First-principles data

* the gas-phase dissociative ionization e⁻ + SeHCl → SeH⁺ + Cl + 2 e⁻: PBE0-D3(BJ)//ωB97X-D3(BJ) (remark: not checked against measurements) thermochemical threshold energy at 0 K 12.33 eV
* non-crystalline SiO$_2$ with 4.1 surface OH groups per square nanometer, reaction Ru(tmm)(CO)3 → Ru(tmm)(CO)2* + CO (Ru(tmm)(CO)3 = tricarbonyl(trimethylenemethane)ruthenium) at a full inhibitor layer of acetic acid (bound by AcOH + OH* → C2H3O2* + H2O; 3.4 per nm²), 1.45 nm² cell: rev-vdW-DF2//r²SCAN+rVV10 (remark: not checked against measurements; one patch of a glass that a learned potential made; the slab has a lower form) reaction energy (from the separated reactants to the adsorbed products) 1.07 eV, reaction energy (from the separated reactants to the separated products) 1.31 eV